Computed values

compound; symmetry; method; result
Mg2PbSnSe4; P2/m; PET-MAD-S 1.6 (machine-learned potential); "modulus of rigidity (Hill average) 31.61 GPa; VRH-averaged elastic modulus E 79.69 GPa; Voigt-Reuss-Hill Poisson ratio ν_VRH 0.261; longitudinal wave speed c_L in a polycrystal 4.083 km/s; transverse acoustic velocity v_T in polycrystalline form 2.324 km/s; θ_D from the mean sound velocity 264.8 K"
HfNi2Si2; I4/mmm, tetragonal; DFT-PBEsol; "N(E) within ~0.2 eV of E_F 0.528 states/eV per atom; ħω_p (directional average) 5.384 eV; in-plane Drude plasma frequency 4.690 eV; intraband plasma frequency ω_p (E ∥ c) 6.556 eV; direction-averaged resistivity scaling figure of merit (ρ_0λ) 9.669 10⁻¹⁶ Ω m²; in-plane ρλ product 11.80 10⁻¹⁶ Ω m²"